Compound; Space group; System; Functional; Remark; Electron-phonon coupling constant λ; Electrons' mean free path at 300 K [nm]; expt.
VHf2CN2; Cm; -; GGA-PBEsol; doubtful; 1.163; 0.943; -
Ga2NP; R3m; uniaxial strain ∥ [1-100]: +2%, transverse dimensions constant; GGA-PBEsol; doubtful; 0.149; 25.26; -
Al3W; Pmm2; -; GGA-PBEsol; -; 0.431; 8.371; -
LaNi2B2; C2/c; -; r²SCAN; -; 0.517; 3.398; -
ordered LiMg0.5Cd0.5; Fm-3m; -; r²SCAN; -; 0.407; 12.79; -
Zr6GaSb; Pm-3; on the lattice of Ta6GaSb; GGA-PBEsol; -; 0.844; 1.709; -
RuTa3; Pm-3n; -; GGA-PBEsol; -; 0.394; 5.317; -
Zn2Ni3Y; Cmmm; -; r²SCAN; -; 0.355; 6.404; -
infinite-layer CuCaO2; -; biaxial ε∥ = -0.8%, (110) plane; GGA-PBEsol; -; 0.112; 32.49; -
AuPt; Pmmn; -; GGA-PBEsol; -; 0.292; 13.25; -
RuMo2TiN2; Imm2; -; r²SCAN; -; 0.618; 2.561; -
W2B3; Imm2; -; r²SCAN; -; 0.447; 8.856; -
ZnBa; Pm-3m; -; GGA-PBEsol; -; 0.531; 5.637; -
InPdAu4; C2/m; -; r²SCAN; -; 0.332; 13.45; -
alpha-Ti; P63/mmc; +1.5% biaxial strain in the (10-10) plane, other dimensions held; r²SCAN; -; 0.557; 2.785; unstrained Ti (P63/mmc): electron–phonon coupling constant = 0.38 (empirical, from tunnelling, Tc and specific heat)
WMoNi2; Pm; -; r²SCAN; -; 0.492; 4.243; -
Al4MoTi3; C2/m; -; r²SCAN; -; 0.410; 5.582; -
TaV2Mo3; Cmmm; -; r²SCAN; -; 0.329; 11.20; -
CuInYMg; F-43m; using the MgYAgCu cell parameters; r²SCAN; -; 0.367; 9.306; -
TiYB4; Pmma; superlattice period 2 + 2; r²SCAN; -; 0.340; 9.421; -
SnAgLu2; Fm-3m; using the Y2AgSn cell parameters; r²SCAN; -; 0.875; 2.142; -
Mo2TaTi; Pmmm; -; r²SCAN; -; 0.933; 3.567; -
ZrSi; Cmcm; -; r²SCAN; -; 0.180; 14.41; -
Sc2ZrN3; Immm; -; r²SCAN; -; 0.348; 12.81; -